Calculated properties

compound	symmetry	case	measured	method	result
CdCl2	R-3m	-	formation enthalpy = -93.6 kcal/mol (CdCl2 type, 298 K)	r2SCANh	formation energy -1.40 eV/atom
chalcopyrite CuAlS2	I-42d	r2SCAN-optimized structure	band gap = 3.45 eV	TASK	calculated band gap Eg 2.77 eV
pyrite-type OsS2	-	-	formation enthalpy = -35 kcal/mol, or -0.506 eV/atom (298 K)	r2SCANh	formation energy -0.55 eV/atom
Ta3N5	Cmcm	-	-	DFT-r2SCAN	calculated Eg^dir 1.83 eV